Calculated properties

## SrGaSi2 (P4/mmm), at 0.5 GPa
PBE+SOC results
mean density of states in a window of roughly ±0.2 eV centred on EF: 0.517 states/eV per atom

## Hf3Nb3C2N4 (C2/m), C2/m order with 50% unlike pairs
DFT (PBEsol) results
calculated band gap: 0.00 eV